TASK predicts that N on O's site near the interface of monoclinic HfO2(001) on amorphous SiO2 (site 0.5 Å deep in the monoclinic HfO2 layer from interface 2, with 2 Hf and 1 Si as bonding partners) (remark: one site in one model; the same calculation in HSE06 missed its lab check) has an E(0/-1) − E_v, m-HfO2 of 1.52 eV.